Within rev-vdW-DF2, the formation of adsorbed carbon and boron atoms from adsorbed BC on aluminum-terminated RuAl(100) (remark: this method missed its lab check) is found to have a forward barrier Ea,fwd, referenced to the adsorbed reactant of 2.07 eV.
Within ωB97X-D3(BJ), the gas-phase formation of SiCl₂(CH₃)₂ and CH₄ from SiCl(CH₃)₃ and HCl by protonolysis is found to have a Si-Cl distance (new bond, first product) of 2.06 Å, a Si-Cl Mayer BO (bond formed, product 1) of 1.15, a net atomic charge of Si in the first product by Hirshfeld partitioning of 0.38 e, a H–C internuclear separation for the new bond in the second-listed product of 1.10 Å and a Mayer bond order of the second product's new hydrogen–carbon bond of 1.00.
Within HSE06 on r²SCAN geometries, silicon carbide (P6₃mc) (4H polytype, pure shear stress on the (101̄0) plane in the [0001] direction) (remark: on a coarse k-mesh that may miss the band edges) is found to have a band gap at the r2SCAN maximum stress of 0.41 eV.
Within r²SCAN+rVV10, (Y, Ta):Hf₀.₅Zr₀.₅O₂, antipolar orthorhombic Pbca, Y/(all cations) = 12.5%, Ta/(all cations) = 12.5% (zero stress, one Hf₁₂Zr₁₂Y₄Ta₄O₆₄ special quasirandom structure (SQS)) is found to have a volume/cation of 33.55 Å³.
the gas-phase dissociation SBr2⁻ → SBr + Br⁻ was studied in ωB97M-V//ωB97X-D3(BJ) (remark: not checked against measurements), where its D(0 K) equals 0.91 eV.
Within DFT (LDA), LaScO₃ in its perovskite form (monodomain Pnma phase, (001) film biaxially strained by 0%, pseudocubic setting with a ≤ b, fixed-strain response at 0 K) (remark: not checked against measurements) is found to have a lowest eigenvalue of ε(0) of 28.0, an intermediate principal static dielectric constant of 30.6 and a largest principal static dielectric constant of 31.2.
(1,3-cyclohexadiene)(methylcyclopentadienyl)iridium adsorbed on bare Ir(111) (0.98 intact molecules per nm²) was studied in rev-vdW-DF2 (remark: partly dissociated, with a bond stretched by over 18%), where its shortest bond from adsorbed Ir to substrate Ir equals 2.65 Å.
Within B2GP-PLYP-D3(BJ)//ωB97X-D3(BJ), the gas-phase ion-pair formation e⁻ + GaCl2(NSi2H6) → GaCl2⁻ + NSi2H6⁺ (rearranged) + e⁻ (remark: not checked against measurements) is found to have a reaction threshold energy from thermochemistry at 0 K of 6.73 eV.
Within DFT-HSE06, Cu on Ti's site in rutile TiO2 (P42/mnm) (charge 0, spin 3/2, about C1 symmetry, nucleus: O with 2 Ti at 1.87 to 1.98 Å and 1 Cu at 1.97 Å, 1.97 Å from the atom with the most spin, mean of 2 alike) (remark: a lower, rearranged state exists) is found to have a smallest-magnitude principal value of the ¹⁷O hyperfine tensor of -16.0 MHz, an intermediate-magnitude principal value of the ¹⁷O hyperfine tensor of -17.6 MHz, a largest-magnitude principal value of the ¹⁷O hyperfine tensor of -36.5 MHz and a core-polarization contribution to the ¹⁷O isotropic hyperfine coupling constant of 5.80 MHz.
Within ωB97M-V/C-PCM//B3LYP-D4, the aqueous cleavage of the Si-H bond of Si(OSiH3)3-H (a cluster model of silicon's native oxide) by HF with HCl (extra explicit H2O: 3, etchant: 1 mol/L, preassociated, mechanism: associative) (remark: this method missed its lab check) is found to have a reactant-complex free energy at 25 °C, referenced to the free reactants of 37.9 kJ mol⁻¹, a free energy of TS1 with respect to the isolated reactants at 25 °C (Si–F formation with 3 H transfers) of 78.6 kJ mol⁻¹, a relative Gibbs energy of the intermediate adduct (25 °C, separated reactants taken as zero) of 46.1 kJ mol⁻¹, a free energy of the second transition state (Si–H bond breaking and hydrogen transfer) with respect to the isolated reactants at 25 °C of 93.9 kJ mol⁻¹ and a G_rel of the product complex (25 °C, reference: infinitely separated reactants) of -78.2 kJ mol⁻¹.
Within scalar-relativistic r²SCAN, a pair of neutral B and Mn atoms in vacuum (lowest state found, a positive value means Mn is the positive end of the dipole) is found to have a dipole moment at a separation of 0.35 Å of 1.96 D, a dipole moment at a separation of 0.4 Å of 1.69 D, a dipole moment at a separation of 0.45 Å of 1.56 D, a dipole moment at a separation of 0.5 Å of 1.56 D, a dipole moment at a separation of 0.6 Å of -3.25 D and a dipole moment at a separation of 0.7 Å of -2.99 D.
Within HSE06-D3(BJ)//r²SCAN+rVV10, the etch step (*N)2(*NH)SiH + HF(g) → (*N)2(*NH)SiF + H2(g) (HF replacing H) on (0001) face of beta-Si₃N₄ carrying 6.0 NH₂ and 6.0 NH groups per square nanometer (simulation box with 1.50 nm² in-plane area) (remark: not checked against measurements) is found to have an E_ads = E(surface + reactant) − E(surface) − E(reactant) of -0.54 eV, a ΔE (separated reactants → separated products) of -1.42 eV, a reaction energy ΔEr (free reactants to adsorbed products, desorption excluded) of -1.51 eV and an E_des of the gaseous product of 0.08 eV.
A complex of tin at the gallium position and the nitrogen vacancy (Sn_Ga–V_N) in α-gallium nitride (charge +2, atom: N with 3 Ga at 1.96 to 1.97 Å and 1 Sn at 2.10 Å, 2.1 Å from the defect) was studied in r²SCAN ΔSCF (remark: such values missed their lab check), where its N 1s binding energy shift with respect to the pristine bulk equals 0.80 eV, its initial-state N 1s binding-energy shift with respect to the pristine crystal equals 0.97 eV and its final-state term of the N 1s CLS (referenced to the defect-free bulk) equals -0.17 eV.
Within detailed balance with unit sticking on rev-vdW-DF2, C2H6 adsorbed on Rh(211) (remark: this method missed its lab check on binding energies) is found to have a base-10 logarithm of the desorption rate constant in s⁻¹ at 200 °C of 10.6, a base-10 logarithm of the desorption rate constant in s⁻¹ at 300 °C of 11.2 and a base-10 logarithm of the desorption rate constant in s⁻¹ at 400 °C of 11.6.
Within ωB97M-V//ωB97X-D3(BJ), the gas-phase dissociation HfCl3(OMe)⁺ → HfCl3 + OCH3⁺ (rearranged) (remark: not checked against measurements) is found to have a D(0 K) of 1.90 eV.
the gas-phase dissociation tBu-amd⁺ (rearranged) → CH3CNC(CH3)3⁺ + NtBu (parent molecule: the neutral radical of the N,N'-di-tert-butylacetamidinato ligand) was studied in ωB97M-V//ωB97X-D3(BJ) (remark: not checked against measurements), where its D(0 K) equals 3.27 eV.
Aluminum at the cadmium position (Al_Cd) in hexagonal cadmium selenide was studied in DFT-HSE06 (remark: this method missed its lab check), where its highest stable defect charge state equals 1 e and its lowest thermodynamically stable charge state equals 0.00 e.
gaseous Ir(OAc)⁻ (doublet, rearranged, anion of: (acetato)iridium) was studied in B2GP-PLYP-D3(BJ)//ωB97X-D3(BJ) (remark: a ground state's spin is unsure; spin-contaminated), where its electronic energy difference E(quartet) − E(doublet) equals -0.03 eV.
Within DFT-PBEsol, randomly placed P atoms on Co sites in Co (P63/mmc) (12.0 per 100 lattice sites, begun with parallel moments) is found to have a mean absolute local magnetic moment of 1.16 μ_B and a largest local magnetic moment magnitude of 1.64 μ_B.
the gas-phase dissociation GaBr3(OMe2) → GaBr3 + Me2O was studied in PBE0-D3(BJ)//ωB97X-D3(BJ) (remark: not checked against measurements), where its bond strength (BDE, 0 K) equals 0.92 eV.
Within PBE0-D3(BJ)//ωB97X-D3(BJ), gaseous W(CO)(NO) (name: carbonyl(nitrosyl)tungsten) (remark: the quartet is spin-contaminated, so the true gap may differ much) is found to have an electronic energy difference E(quartet) − E(doublet) of 0.27 eV.
Within HSE06 on r²SCAN geometries, 3C-SiC (space group F-43m) doped with 1.5×10²¹ cm⁻³ Ga occupying 3.12% of the C sites (periodic neutral impurities, r2SCAN lattice of the undoped host, spin-orbit coupling neglected) (remark: not checked against measurements; the valence band edge is ill-defined) is found to have a calculated mean energy of the lowest minority-spin Ga p level in the gap (above the valence band edge) of 0.91 eV, a calculated bottom of the lowest minority-spin Ga p level in the gap (above the valence band edge) of 0.91 eV, a calculated top of the lowest minority-spin Ga p level in the gap (above the valence band edge) of 0.91 eV, a filling of the lowest minority-spin Ga p level in the gap of 100 % and a share on Ga of the lowest minority-spin Ga p level in the gap of 32 %.
Iridium at the indium position (Ir_In) in cubic indium phosphide (F4̄3m) (μ_tot(q = +1) = 1 μB, μ_tot(q = 0) = 2 μB) was studied in HISS + one-dimensional multiphonon theory with HSE06 coupling (remark: the spin is unsure; from an extrapolated curve; other routes probably dominate; such values missed their lab check badly, and real capture can be far faster), where its hole trapping cross-section at room temperature, direct multiphonon mechanism, trap charge 0 before capture equals 6.4e-19 cm².
An O atom (bonded to 1 In, 2 Ga and 1 Zn; 2.87 Å from the defect) at an O vacancy holding one H (charge -1; as H on metal; the missing O was bonded to 3 Ga and 1 Zn; nearest metals Ga at 2.0 Å, Ga at 2.2 Å, Ga at 2.4 Å, Zn at 2.4 Å and Ga at 3.0 Å) in non-crystalline In–Ga–Zn oxide with [In]:[Ga]:[Zn] = 1:3:2 was studied in DFT-r2SCAN (remark: not checked against measurements; a learned potential made the glass; it may ionize in a larger cell; metals trap two of the electrons, and in HSE06 such forms are almost never as stable as charge +1; includes a lasting rearrangement of the glass; without the cell's charged background, about 0.2 eV higher per unit of positive charge; with the core hole its sign may differ), where its initial-state O 1s core-level binding energy shift relative to the O average in the defect-free film equals -0.21 eV and its initial-state oxygen 1s core-electron binding energy minus that of the same atom without the defect equals -0.07 eV.
An H atom (neighbours In at 1.85 Å (which has 4 O), In at 1.97 Å (4 O); nearest O at 2.65 and 2.74 Å) at an O vacancy holding two H (charge +2; as one H on metal and a hydroxyl; the missing O was bonded to 2 In and 1 Zn; nearest metals In at 2.0 Å, In at 2.3 Å, Zn at 2.7 Å, Ga at 3.4 Å and Ga at 3.6 Å) in non-crystalline InGaZnO₄ was studied in HSE06 on r²SCAN geometries (remark: such values missed their lab check, which had only other elements; a learned potential made the glass; the structure isn't a minimum in HSE06), where its nuclear quadrupole coupling constant C_Q of ²H equals 0.047 MHz and its quadrupolar asymmetry equals 0.60.
Within r²SCAN molecular dynamics, a recoiling Si atom in silicon (Fd3̄m) (PKA coordinated by 4 Si, 144-atom supercell, 0 K, recoil direction [-0.46 -1 -0.53], 60° from the direction to a bonded neighbor, impact parameter 0.8 Å with the Si atom 4.4 Å ahead) is found to have a maximum displacement of the primary knock-on atom after a recoil of 6.91 eV of 2.19 Å, a maximum displacement of the primary knock-on atom after a recoil of 8.29 eV of 2.55 Å, a maximum displacement of the primary knock-on atom after a recoil of 9.95 eV of 2.96 Å, a maximum displacement of the primary knock-on atom after a recoil of 11.9 eV of 3.62 Å, a maximum displacement of the primary knock-on atom after a recoil of 13.1 eV of 5.09 Å and a maximum displacement of the primary knock-on atom after a recoil of 14.3 eV of 5.16 Å.
conversion of surface-bound cyclo[C(C(C)(CH₃))CCC(CH)CHCH] to cyclo[C(C(C)(CH₃))CCC(C)CHCH] by O adatoms, with OH* as co-product, on Ru(0001) was studied in rev-vdW-DF2 (remark: this method missed its lab check), where its activation barrier with respect to the separately adsorbed reactants equals 1.74 eV.
the aqueous cleavage of the Si-O bond of Si(OH)F2-OH by OH⁻ (3 additional explicit water molecules, 1 M etchant, associative mechanism) was studied in LC-ωPBE-D3(BJ)/SMD//B3LYP-D4 (remark: this method missed its lab check; the change with temperature is unreliable), where its base-10 logarithm of the per-bond Eyring rate in s⁻¹ at 80 °C and an etchant concentration of 1 mol L⁻¹ equals 1.9.
wurtzite Zn0.67Mg0.33O with uncompensated vacancies on 2.08% of the O sites (stress-free, one quasi-random Zn32Mg16O47 cell) was studied in r²SCAN+rVV10 (remark: not checked against measurements), where its lattice parameter a equals 3.229 Å and its cell length c equals 5.141 Å.
Within r²SCAN with semicore states, an O atom (bonded to 1 In and 3 Zn at 1.97 to 2.07 Å) in indium zinc oxide (amorphous, 1 In per 2 Zn) (melt-quench model no. 2, without defects) (remark: such values missed their lab check; a learned potential made the glass) is found to have a ¹⁷O quadrupole coupling C_Q (eQV_zz/h) of -1.20 MHz.
L12 Pt₃Ag (Pm3̄m) (orientation-averaged, single crystal, diffuse surface scattering (p = 0)) was studied in r²SCAN + a Boltzmann size-effect model (remark: not checked against measurements; its bulk resistivity comes from a calculation that missed its lab check), where its electrical resistivity at T = 295 K for a square cross-section interconnect line with 5 nm width equals 24.6 micro-ohm cm, its electrical resistivity at T = 295 K for a square cross-section interconnect line with 10 nm width equals 17.0 micro-ohm cm, its electrical resistivity at T = 295 K for a square cross-section interconnect line with 20 nm width equals 13.0 micro-ohm cm and its electrical resistivity at T = 295 K for a square cross-section interconnect line with 50 nm width equals 10.6 micro-ohm cm.
Within PBE0-D3(BJ)//ωB97X-D3(BJ), the gas-phase dissociative ionization e⁻ + NHtBu → NtBu + H⁺ + 2 e⁻ (parent molecule: tert-butylaminyl radical) (remark: not checked against measurements) is found to have a reaction threshold energy from thermochemistry at 0 K of 17.20 eV.